DFT results

We ran HSE06 on InGa3P3Sb in R3m (on the lattice of InAl3P3Sb) and found that its calculated energy gap is 0.32 eV.
We ran HSE06 on Hg3Al3S3I2Br in P31m and found that its calculated energy gap is 1.82 eV.